Simulation summary

## Al2 Cu2 Rh1 [P4/m], -1.5% (001) biaxial strain
PBEsol results
lattice constant a: 6.124 Å
lattice constant c: 3.442 Å
density: 7.306 g/cm³
mean distance to the nearest neighbour: 2.553 Å
shortest distance from Cu to its first shell of neighbours: 2.537 Å
longest distance from Cu to its first shell of neighbours: 2.789 Å

## C1 Te2 [P4_2/mnm], under 3 GPa pressure
HSE12+SOC results
calculated band gap: 0.62 eV

## RuAgF6 [P-31c]
PBEsol+DMFT results
largest lasting moment of a d shell in the paramagnet: 2.701 μB
largest instantaneous moment of a d shell: 2.899 μB

## Li3 Pd2 Pt1 Si3 Y3 [Imm2]
GAM results
remark: doubtful: the gap is so narrow that the bands may be inverted
hole mass (harmonic mean over directions): 0.239 m_e

## Nb2 Sn1 Te6 [C2/m]
LDA results
remark: doubtful
density of states within about 0.2 eV of the Fermi level: 0.537 states/eV per atom

## Ga1 Pu1 [P4/mmm]
r2SCAN+SOC results
remark: not the ground state; doubtful: it includes the strain energy of another functional's geometry
energy relative to the I4/mmm structure: 51.73 meV/atom

## Hf2 N2 Se1 [P6_3/mmc], -0.8% (0001) biaxial strain
HSE06 results
calculated band gap: 1.44 eV

## Au4 Se5 Si2 Te1 [Cm]
HSE06 results
formation energy: -0.15 eV/atom

## Al1 Ga2 N2 P1 [Imm2]
RPA@r2SCAN results
formation energy: -0.63 eV/atom

## B6 N1 P5 [Pmm2], +1.5% (001) biaxial strain
PBEsol results
mean electron effective mass: 0.42 m_e

## Cu1 Hf1 Rh2 [P4/mmm]
LDA results
density of states within about 0.2 eV of the Fermi level: 0.830 states/eV per atom
mean Fermi velocity: 3.045 10⁵ m/s

## Cl8 Hg2 K2 Pd1 [C2/m]
r2SCAN results
formation energy: -1.23 eV/atom